{"compound": "Ge5Si3", "space_group": "P3m1", "method": "Tersoff (force field)", "frequency of the lowest Γ-point optical mode (negative values denote imaginary frequencies) [1/cm]": 73.83}
{"compound": "Sr2BN2I", "space_group": "R-3m", "method": "PET-OMAD-S (machine-learned potential)", "frequency of the lowest Γ-point optical mode (negative values denote imaginary frequencies) [1/cm]": 43.34}
{"compound": "SnGeTe2", "system": "sheet, in-plane εxx = εyy = +1%", "method": "GGA-PBEsol", "frequency of the lowest Γ-point optical mode (negative values denote imaginary frequencies) [1/cm]": 45.69}
{"compound": "ScAlN2", "space_group": "P4/mmm", "system": "+3% biaxial strain in the (100) plane", "method": "PW91", "frequency of the lowest Γ-point optical mode (negative values denote imaginary frequencies) [1/cm]": -158.9}
{"compound": "WMo2", "space_group": "Fmmm", "system": "biaxially strained by +1.5% in the (001) plane", "method": "GGA-PBE", "frequency of the lowest Γ-point optical mode (negative values denote imaginary frequencies) [1/cm]": 128.8}
{"compound": "Mn3RhN", "space_group": "Pm-3m", "system": "at a pressure of 3 GPa", "method": "PBE+rVV10L", "frequency of the lowest Γ-point optical mode (negative values denote imaginary frequencies) [1/cm]": -122.2}
{"compound": "spinel zinc indate", "method": "GGA-PBEsol", "frequency of the lowest Γ-point optical mode (negative values denote imaginary frequencies) [1/cm]": 75.97, "extraordinary minus ordinary refractive index": 0.000}
{"compound": "HfWSiGe", "space_group": "Pmmm", "method": "GGA-PBE", "frequency of the lowest Γ-point optical mode (negative values denote imaginary frequencies) [1/cm]": -87.48}
{"compound": "Ti2MoN3", "space_group": "P-3m1", "method": "MACE-MPA-0 (machine-learned potential)", "frequency of the lowest Γ-point optical mode (negative values denote imaginary frequencies) [1/cm]": 104.2}
{"compound": "K2AuF5", "space_group": "Cmcm", "method": "PBE+D3(BJ)", "frequency of the lowest Γ-point optical mode (negative values denote imaginary frequencies) [1/cm]": 18.72}
{"compound": "Ga4AlN5", "space_group": "R3m", "method": "SevenNet-0+D3(BJ) (machine-learned potential)", "frequency of the lowest Γ-point optical mode (negative values denote imaginary frequencies) [1/cm]": 84.51}
{"compound": "ZrTiSe2Te2", "system": "sheet", "method": "GGA-PBE", "frequency of the lowest Γ-point optical mode (negative values denote imaginary frequencies) [1/cm]": 41.24}
{"compound": "Cs2SnCdCl6", "space_group": "P4/mmm", "method": "MACE-MPA-0 (machine-learned potential)", "frequency of the lowest Γ-point optical mode (negative values denote imaginary frequencies) [1/cm]": 32.22}
{"compound": "Ge5C3", "space_group": "P-43m", "method": "GFN1-xTB (tight binding)", "frequency of the lowest Γ-point optical mode (negative values denote imaginary frequencies) [1/cm]": 113.0}
{"compound": "K2LiFeF6", "space_group": "P-3m1", "method": "SevenNet-0 (machine-learned potential)", "frequency of the lowest Γ-point optical mode (negative values denote imaginary frequencies) [1/cm]": -27.09}
{"compound": "anatase-type tin(IV) oxide", "method": "GGA-PBE", "frequency of the lowest Γ-point optical mode (negative values denote imaginary frequencies) [1/cm]": 141.6}